Simulation summary

Compound & Symmetry & System & Theory & Remark & Distance between Co and its nearest neighbor F in the +3 charge state [Å] & off-centre displacement of the Co atom at charge +3 [Å] & Distance between Co and its nearest neighbor F in the +2 charge state [Å] & off-centre displacement of the Co atom at charge +2 [Å] & Distance between Co and its nearest neighbor F in the +1 charge state [Å] & off-centre displacement of the Co atom at charge +1 [Å] \\
\hline
calcium difluoride & #225 & cobalt substitutional on calcium (Co$_{\mathrm{Ca}}$) & DD-RSH-CAM & this charge state isn't settled & 1.77 & 0.40 & 1.78 & 0.54 & 1.84 & 0.20 \\